Calculated properties

With r2SCAN meta-GGA, we obtain for tetragonal GaRhPt2 (I4/mmm) (nonmagnetic calculation) a bulk modulus of 233 GPa.
With r²SCAN+rVV10, we obtain for K7Si3C32F21 (P1) a bulk modulus of 63 GPa.
Calculations on orthorhombic GaNiY (Pnma) with r2SCAN meta-GGA yield a bulk modulus of 99 GPa.
Calculations on LaGdAu (Pnma) with r2SCAN meta-GGA yield a bulk modulus of 55 GPa.